{"formula": "ilmenite CdTiO3", "sg": "R-3", "xc": "r2SCAN", "phonon thermal conductivity κph in the direction where it is highest, from the Boltzmann equation with r2SCAN at 300 K [W m⁻¹ K⁻¹]": 6.47, "relative increase in r²SCAN κ_lat at T = 300 K on removing phonon-isotope scattering [%]": 0.91}
{"formula": "rhombohedral ZnGaAsS", "sg": "No. 160", "xc": "r2SCAN+rVV10", "phonon thermal conductivity κph in the direction where it is highest, from the Boltzmann equation with r2SCAN at 300 K [W m⁻¹ K⁻¹]": 22.80}
{"formula": "orthorhombic TiSn7O16", "sg": "No. 71", "xc": "r2SCAN", "phonon thermal conductivity κph in the direction where it is highest, from the Boltzmann equation with r2SCAN at 300 K [W m⁻¹ K⁻¹]": 24.69}
{"formula": "tetragonal Ca4Sb2Te", "sg": "No. 122", "xc": "r2SCAN", "phonon thermal conductivity κph in the direction where it is highest, from the Boltzmann equation with r2SCAN at 300 K [W m⁻¹ K⁻¹]": 1.68}
{"formula": "chalcopyrite CuGaS2", "xc": "r2SCAN", "phonon thermal conductivity κph in the direction where it is highest, from the Boltzmann equation with r2SCAN at 300 K [W m⁻¹ K⁻¹]": 12.10}
{"formula": "monoclinic Ca4BiI5", "sg": "No. 12", "xc": "r2SCAN", "phonon thermal conductivity κph in the direction where it is highest, from the Boltzmann equation with r2SCAN at 300 K [W m⁻¹ K⁻¹]": 1.59}
{"formula": "AlAs", "xc": "r2SCAN", "phonon thermal conductivity κph in the direction where it is highest, from the Boltzmann equation with r2SCAN at 300 K [W m⁻¹ K⁻¹]": 101.92, "relative increase in r²SCAN κ_lat at T = 300 K on removing phonon-isotope scattering [%]": 0}
{"formula": "Al2CTe", "sg": "I-42d", "xc": "r2SCAN", "phonon thermal conductivity κph in the direction where it is highest, from the Boltzmann equation with r2SCAN at 300 K [W m⁻¹ K⁻¹]": 22.67}
{"formula": "rhombohedral HgZnSeS", "sg": "No. 160", "xc": "r2SCAN", "phonon thermal conductivity κph in the direction where it is highest, from the Boltzmann equation with r2SCAN at 300 K [W m⁻¹ K⁻¹]": 2.34}
{"formula": "AgCuAl2Se4", "sg": "I-4", "case": "temperature: 300", "xc": "r2SCAN", "phonon thermal conductivity κph in the direction where it is highest, from the Boltzmann equation with r2SCAN at 300 K [W m⁻¹ K⁻¹]": 1.79, "mean κ_lat at 300 K with no phonon–isotope scattering (r2SCAN phonon BTE) [W m⁻¹ K⁻¹]": 1.73, "four-phonon contribution to the total scattering rate of heat-carrying phonons at 300 K (BTE, r2SCAN) [%]": 22.8, "κ-weighted median phonon MFP (r2SCAN, BTE, 300 K) [nm]": 55.6, "lattice thermal conductivity κa at 300 K from r2SCAN BTE calculations [W m⁻¹ K⁻¹]": 1.79, "lattice thermal cond. κ_latt ∥ b (T = 300 K, r2SCAN, Boltzmann eq.) [W m⁻¹ K⁻¹]": 1.79}
{"formula": "monoclinic CdZn2Te3", "sg": "No. 9", "xc": "r2SCAN", "phonon thermal conductivity κph in the direction where it is highest, from the Boltzmann equation with r2SCAN at 300 K [W m⁻¹ K⁻¹]": 6.32, "proportion of κ_lat remaining with grain-boundary scattering in 50 nm grains at 300 K (r²SCAN meta-GGA) [%]": 34.1}
{"formula": "tetragonal MgGa2GeN4", "sg": "No. 121", "xc": "r2SCAN", "phonon thermal conductivity κph in the direction where it is highest, from the Boltzmann equation with r2SCAN at 300 K [W m⁻¹ K⁻¹]": 89.56, "relative increase in r²SCAN κ_lat at T = 300 K on removing phonon-isotope scattering [%]": 8.8}